formula; space group; system; theory; remark; calculated Eg without the fault [eV]
BAs; F-43m; (110) antiphase boundary, rigidly shifted along the boundary plane from the ideal structure, periodicity 30 Å; TASK on r²SCAN geometries; not checked against measurements; 1.590
GaAs; F-43m; intrinsic stacking fault (ISF) on (111), repeat distance 46 Å; HSE06 on r²SCAN geometries; -; 1.354
ZnTe; F-43m; intrinsic stacking fault (ISF) on (111), εzz = −3% (z ∥ plane normal), enthalpy at the corresponding fixed σzz, repeat distance 48 Å; HSE06 on r²SCAN geometries; not checked against measurements; 2.245
InAs; P63mc; I3 (T2) stacking fault on (0001), repeated every 57 Å; HSE06 on r²SCAN geometries; -; 0.395
SiC; F-43m; shifted antiphase boundary on (110), after sliding sideways from the ideal structure, repeated every 30 Å; TASK on r²SCAN geometries; not checked against measurements; 1.994
BN; F-43m; intrinsic stacking fault (ISF) on (111), repeat distance 48 Å; HSE06 on r²SCAN geometries; -; 5.789
CdS; P63mc; (11-20) IDB*, repeat distance 30 Å; HSE06 on r²SCAN geometries; not checked against measurements; 2.193
AlSb; F-43m; intrinsic stacking fault (ISF) on (111), 2% in-plane biaxial tension (strain), periodic images 49 Å apart; TASK on r²SCAN geometries; not checked against measurements; 1.966
ZnSe; F-43m; three-layer (111) twin lamella, both faces combined, in a supercell with a 59 Å repeat; HSE06 on r²SCAN geometries; not checked against measurements; 2.420
InP; F-43m; intrinsic stacking fault on (111), under 3% tensile strain along the plane's normal, counting the work against that constant stress, repeated every 49 Å; HSE06 on r²SCAN geometries; not checked against measurements; 1.087
AlAs; F-43m; (110) antiphase boundary, after lateral rigid-body translation from the ideal structure, 2% in-plane biaxial tensile strain, fault spacing 30 Å; TASK on r²SCAN geometries; not checked against measurements; 2.325
InSb; F-43m; hexagonal stacking band of 4 layers on (111), both faces combined, in a supercell with a 61 Å repeat; HSE06 on r²SCAN geometries; "not checked against measurements; the cell has little or no gap"; 0.251
GaSb; F-43m; (111) coherent twin boundary, periodic rotation twins 36 Å apart, stretched 3% perpendicular to the twin plane, work against the corresponding constant stress counted; HSE06 on r²SCAN geometries; not checked against measurements; 0.447
AlN; P63mc; (11-20) prismatic stacking fault, fault vector 1/2[1-101], fault spacing 30 Å; HSE06 on r²SCAN geometries; not checked against measurements; 5.596
GaN; F-43m; extrinsic stacking fault (ESF) on (111), repeat distance 49 Å; HSE06 on r²SCAN geometries; -; 3.017
CdSe; P63mc; T2-type planar fault (I3) lying on (0001), repeat distance 57 Å; r2SCAN; not checked against measurements; 1.111